Simulation summary

We ran vdW-DF-cx on tetragonal Zr2VSi2 in P4/mbm (remark: doubtful: it includes the strain energy of another functional's geometry) and found that its formation enthalpy is -0.81 eV per atom.
When Hf2Se4IBr3 in P1 is calculated with r²SCAN+D3(BJ), the formation enthalpy is -1.29 eV per atom.
We ran PET-MAD-S 1.6 (machine-learned potential) on orthorhombic Zr2HfN in Immm and found that its formation enthalpy is -1.00 eV per atom.
When TiAlCu2 in P4/nmm is calculated with DFT (LDA), the formation enthalpy is -0.23 eV per atom.
When TaIrGa5 in P4/mmm is calculated with PET-OMat-S (machine-learned potential), the formation enthalpy is -0.19 eV per atom.
We ran DFT-PBEsol on rhombohedral Zr2W3Al in R-3m and found that its formation enthalpy is -0.17 eV per atom.
When tetragonal Hf2PdPt3 in P4mm is calculated with MS-B86bl (remark: doubtful: it includes the strain energy of another functional's geometry), the formation enthalpy is -1.01 eV per atom.
We ran DFT-r2SCAN on orthorhombic BaSrFe2Rh2P4 in C222 and found that its formation enthalpy is -0.90 eV per atom.